First-principles data

Within r2SCAN meta-GGA, Sr2Ni16Al intermetallic (R3m) is found to have a nickel 3d occupation number per atom of 8.9, an occupied Ni 3d band centre relative to E_F of -2.03 eV, an aluminum 3p occupation number per atom of 2.5 and an occupied Al 3p band centre relative to E_F of -4.48 eV.

nickel iridium gallium silicide (Ni5Ir2GaSi2) (P4/mbm) was studied in r2SCAN meta-GGA, where its D(E_F) equals 0.70 per eV per atom.

Within r2SCAN meta-GGA, NdPdSn intermetallic (P-62m) is found to have a formation energy per atom of -0.97 eV per atom.

Ti6PtSn intermetallic (Pm-3) was studied in r2SCAN meta-GGA, where its average spin moment m_s per Ti site including the moments it induces equals 0.08 μB.

Within r²SCAN+U, manganese iron oxide (Mn9Fe4O24) (Cm) is found to have a formation energy per atom of -1.70 eV per atom.

MgZr5Ir6 intermetallic (Immm) was studied in r2SCAN meta-GGA, where its d_NN(Zr–Ir) equals 2.77 Å and its d_NN(Mg–Ir) equals 2.80 Å.

Within HSE06 hybrid DFT, gadolinium cobalt hydride (GdCoH3) (Cmcm) is found to have a calculated energy gap of 0.33 eV.

Zr4IrPd intermetallic (Cmmm) was studied in r2SCAN meta-GGA, where its calculated SOC-corrected band gap equals 0.00 eV.

CeEuAu2 intermetallic (P2_1/m) was studied in r2SCAN meta-GGA, where its cerium 5d occupation number per atom equals 2.2, its occupied Ce 5d band centre relative to E_F equals -2.32 eV, its cerium 4f occupation number per atom equals 1.2, its occupied Ce 4f band centre relative to E_F equals -0.45 eV, its europium 5d occupation number per atom equals 1.6 and its occupied Eu 5d band centre relative to E_F equals -2.60 eV.

Within r2SCAN meta-GGA, vanadium molybdenum phosphide (VMoP2) (Imm2) is found to have an average QTAIM atomic volume of V of 9.5 Å3, an average QTAIM atomic volume of Mo of 13.8 Å3 and an average QTAIM atomic volume of P of 16.0 Å3.

Ti3Mo2Co (P4/mmm) was studied in r2SCAN meta-GGA, where its bulk modulus B equals 171 GPa.

strontium platinum scandium oxide (Sr2PtScO6) (C2/m) was studied in r2SCAN meta-GGA, where its magnetic moment equals 0.10 Bohr magnetons per atom.

Within r²SCAN+rVV10, C7H7NS4W (P-1) is found to have an electron m* at 7° relative to [1−10] of 1.2 mₑ and an electron effective mass at 20° from the a axis of 8.8 mₑ.

calcium magnesium copper phosphide (Ca3Mg2Cu2P4) (P-3m1) was studied in r2SCAN meta-GGA, where its energy separation between the two highest valence bands equals 0.00 eV.

Within r2SCAN meta-GGA, SrRh2GaSn intermetallic (P4/nmm) is found to have a formation energy per atom of -0.71 eV per atom.

barium scandium oxide (Ba2Sc2O5) (C2/c) was studied in r2SCAN meta-GGA, where its mean Bader charge on barium atoms equals 1.55 e, its mean Bader charge on scandium atoms equals 1.97 e and its mean Bader charge on oxygen atoms equals -1.41 e.

Within r2SCAN meta-GGA, Nb6Zn6N (Fd-3m) is found to have a mean Bader charge on niobium atoms of 0.74 e, a mean Bader charge on zinc atoms of -0.44 e and a mean Bader charge on nitrogen atoms of -1.77 e.

Within r2SCAN meta-GGA, La4Zn5Ge6 (Cmc21) is found to have a N_5d(E_F) of La in states/(eV·La atom) of 0.11, a N_4f(E_F) of La in states/(eV·La atom) of 0.042, a N_3d(E_F) of Zn in states/(eV·Zn atom) of 0.004, a N_4s(E_F) of Ge in states/(eV·Ge atom) of 0.006 and a N_4p(E_F) of Ge in states/(eV·Ge atom) of 0.10.

TaFe2Ru intermetallic (P4mm) was studied in r2SCAN meta-GGA, where its net magnetization equals 1.04 T and its spin polarization at E_F equals 0.0 %.

Within r2SCAN meta-GGA, Ti3ZrCa4Si4O20 (P-1) is found to have a distance to the convex hull of 10 meV/atom, a cohesive energy of 6.58 eV per atom and a density of 3.64 g cm⁻³.

Within r2SCAN meta-GGA, scandium chromium germanide (Sc2Cr4Ge5) (Ibam) is found to have a D(E_F) of 0.43 per eV per atom.

Within r2SCAN meta-GGA, calcium ruthenium oxide (CaRuO4) (I4_1/amd) is found to have a ruthenium 4d occupation number per atom of 5.4, a Ru 4d-band center vs. VBM (occupied states) of -5.84 eV, an oxygen 2p occupation number per atom of 4.8 and an O 2p-band center vs. VBM (occupied states) of -3.93 eV.

Within HSE06 hybrid DFT, huttonite (thorium silicate) is found to have a calculated energy gap of 6.92 eV.

NbMoNi6 (Pmm2) was studied in r2SCAN meta-GGA, where its average QTAIM atomic volume of Nb equals 12.2 Å3, its average QTAIM atomic volume of Mo equals 13.1 Å3 and its average QTAIM atomic volume of Ni equals 11.5 Å3.

Within r²SCAN+U+rVV10 shifted to the HSE06 gap, cesium calcium chromium chloride (CsCaCrCl6) (P312) is found to have a threshold energy for direct absorption of 1 per micrometer of 4.34 eV, a calculated excess of the optical onset over the energy gap of 0.05 eV, a threshold energy for direct absorption of 10 per micrometer of 5.03 eV, an α_direct at λ = 589 nm of 0.00 per μm and a maximum theoretical PV efficiency for a 0.5-micrometer-thick absorber (direct absorption only) of 0.0 %.

Within r²SCAN+U, Sr3Fe2CmO8 (Amm2) is found to have a maximum integrated spin magnetization within an atomic sphere of 6.31 μB.

Within r2SCAN meta-GGA, La2RuIn intermetallic (Amm2) is found to have an imaginary part of the dielectric constant due to interband transitions at 3 eV of 12 and an imaginary part of the dielectric constant due to interband transitions at 5 eV of 5.3.

Within r²SCAN shifted to the HSE06 gap, NaH2PO4 (monosodium phosphate) (P2_1/c) is found to have a principal refractive index at 589 nm (axis inclined 7° to c) of 1.51, a RI at 589 nm (almost normal to the bc plane) of 1.52 and a real part of the refractive index for E ∥ b at 589 nm of 1.53. In the lab, it shows a refractive index of 1.507 (at 589 nm, middle principal value).

Within r2SCAN meta-GGA, TaCu3TeSe2S (Cm) is found to have a second-order elastic constant C44 of 24.4 GPa, a second-order elastic constant C55 of 22.6 GPa, a second-order elastic constant C66 of 31.1 GPa, a second-order elastic constant C15 of 1.4 GPa, a second-order elastic constant C25 of 3.4 GPa and a second-order elastic constant C35 of 3.7 GPa.

Yb2Au3In5 intermetallic (Cmc2_1) was studied in r2SCAN meta-GGA, where its indium 5s occupation number per atom equals 1.1, its occupied In 5s band centre relative to E_F equals -5.70 eV, its indium 5p occupation number per atom equals 2.1 and its occupied In 5p band centre relative to E_F equals -3.17 eV.

Within r²SCAN+rVV10, NiVTe (P-3m1) is found to have an interband ε_2 averaged over 800–2500 nm of 20.

potassium plutonium oxide (K2PuO4) (I4/mmm) was studied in r2SCAN meta-GGA, where its energy offset ΔE to the next same-spin valence band equals 0.82 eV.